Computed values

Calculations on P substituting for S (site 2 of 3) in In2S3 (Pbam) (1 in 24) with r²SCAN+D3(BJ) yield a net spin moment of the cell of 1 μB and a largest spin moment on one atom of 0.456 μB. With MS-B86bl, we obtain for a (11-20) film of MnFe2Co (about 7 Å thick, with Re for the outermost Mn) (remark: doubtful) a work function of 4.09 eV. With LDA, we obtain for BaSi (Pnma) a density of states within about 0.4 eV of the Fermi level of 0.471 states/eV per atom. Calculations on monoclinic AlIn7As5Sb3 (Pm) with HSE06 yield a computed widest gap near the Fermi level of 0.298 eV and a computed gap between filled and empty levels of 0.298 eV. With HSE06, we obtain for a Sc-for-Pt substitution in cubic Cu3Pt (Pm-3m) (1 in 8) a substitution energy of 0.11 eV. With r2SCAN, we obtain for the tetragonal Ag2SrGeSi(100) surface (I4mm) (8.7 Å film) a density of states within about 0.2 eV of the Fermi level of 0.324 states/eV per atom. With mBEEF, we obtain for the rhombohedral AlGa3P3Sb(11-20) surface (R3m) (6.0 Å film) an ionization potential of 5.50 eV. With r²SCAN+rVV10, we obtain for tetragonal CuPt4 (I4/m) a density of states within about 0.2 eV of the Fermi level of 1.159 states/eV per atom.